SiMe2(NMe2)2 adsorbed on 4H-SiC(0001), with one OH on each top Si atom, coverage 1.02 per nm², intact by r2SCAN+rVV10 (remark: not checked against measurements; an idealized termination) -> adsorption energy (negative if bound) -0.61 eV
gas-phase electron-impact dissociative ionization e + AsOBr3 → AsBr3⁺ + O + 2e by r2SCAN-D4//ωB97X-D3(BJ) (remark: not checked against measurements) -> thermochemical threshold energy at 0 K 12.71 eV
the reaction RuO(acac)* → RuO* + acac* on Ru(10-15), acac: acetylacetonate by harmonic transition-state theory on rev-vdW-DF2 (remark: this method missed its lab check on barriers) -> log10 of the forward rate constant in s⁻¹ (200 °C) 3.9, log10 of the forward rate constant in s⁻¹ (300 °C) 5.6, log10 of the forward rate constant in s⁻¹ (400 °C) 6.8, log10 of the backward rate constant in s⁻¹ (300 °C, per site at unit coverages) 2.4
argutite (GeO2), oxygen vacancy defect, charge +1, spin 1/2, about C2v symmetry, nucleus: O with 3 Ge at 1.85 to 1.95 Å, 3.35 Å from the atom with the most spin, mean of 4 alike by PBEsol on HSE06 geometries (remark: this charge is never the stable one) -> isotropic ¹⁷O hyperfine coupling a -14.1 MHz, axial ¹⁷O hyperfine coupling b (A∥ = a + 2b) -2.15 MHz, quadrupole coupling eQVzz/h of ¹⁷O 7.26 MHz, net spin on the atom (in its Voronoi cell) 0.018 electrons
amorphous Al2O3 with 7.2 OH per nm², reaction [C6H6N]* + MoOF4 → F* + [C6H6N]MoOF3 at a full inhibitor layer of aniline (bound by aniline + OH* → C6H6N* + H2O; 4.5 per nm²), less one molecule per cell,, 1.11 nm² cell by HSE06-D3(BJ)//r2SCAN+rVV10 (remark: not checked against measurements; in the adsorbed product the ligand only bridges to the surface; its electronic state is in doubt; one patch of a glass that a learned potential made; the slab has a lower form) -> reaction energy (from the separated reactants to the adsorbed products) -0.25 eV
the gas-phase dissociation SiMe(NMe2)3 → SiMe(NMe2)2 + NMe2 by PBE0-D3(BJ)//ωB97X-D3(BJ) (remark: not checked against measurements) -> bond dissociation energy at 0 K 3.95 eV
NH2/NH-terminated amorphous Si3N4 (4.3 NH2/nm², 4.3 NH/nm²), reaction N-H* + MoCl5 → N-MoCl4* + HCl at a full inhibitor layer of CF3COOH (bound by CF3COOH + NH2* → C2O2F3* + NH3; 3.4 per nm²), 1.16 nm² cell by r2SCAN+rVV10 (remark: one patch of a glass that a learned potential made; the slab has a lower form) -> Bader charge of the reacting N atom at the transition state -1.95 e, Bader charge of the reacting H atom at the transition state 0.40 e, Bader charge of the reacting Mo atom at the transition state 2.10 e, Bader charge of the reacting Cl atom at the transition state -0.44 e
gas-phase reaction Sn(NMe2)(OH)3 → Sn(OH)3 + NMe2 by a collision-limit estimate on CCSD(T)//PBE0-D3(BJ) (remark: not checked against measurements) -> log10 of an upper bound on the high-pressure rate constant in s⁻¹ (200 °C) -9.1, log10 of an upper bound on the high-pressure rate constant in s⁻¹ (300 °C) -4.1, log10 of an upper bound on the high-pressure rate constant in s⁻¹ (400 °C) -0.7
Li at an Ta site in a-Ta4N5, mean over sites by r2SCAN (remark: a learned potential made the glass) -> Bader charge of Li 0.88 e, Bader volume of Li 3.1 Å³, magnetic moment of Li 0.0 μB, distance from Li to its nearest atom 1.97 Å
Pca2₁ HfO2 with Gd on 12.5% and Ta on 12.5% of the cation sites, stress-free, one quasi-random Hf24Gd4Ta4O64 cell, uniform polarization reversal through the tetragonal structure by HSE06 on r2SCAN+rVV10 geometries (remark: 4f levels left out) -> calculated band gap (at the transition state) 5.46 eV
S substituting for Mo at the metastable form of the coincidence interface of tetragonal MoSi2(110) with O-terminated α-quartz SiO2(0001), substituting for Mo 0.4 Å from the interface plane, one solute atom per 1.59 nm², matched at 9:7 surface cells, rotated by 19°, SiO2 strained by 4.4% and 4% by r2SCAN (remark: not checked against measurements; an idealized interface, with no sites tried inside the SiO2; the partner has distorted; the clean interface may be only metastable; the host has moments that may be an artifact; the solute relaxes over 1 Å off that site) -> segregation energy from a substitutional site in bulk MoSi2 (negative if bound) -6.80 eV
rutile TiO2 supercell (8 formula units) containing 1 oxygen vacancy and 2 Sc substituting for Ti, lowest arrangement found, (110) film clamped to the lattice of RuO2, space group Imm2 by HSE06 on r2SCAN+rVV10 geometries (remark: not checked against measurements; for one orientation of the dopants) -> calculated band gap 4.17 eV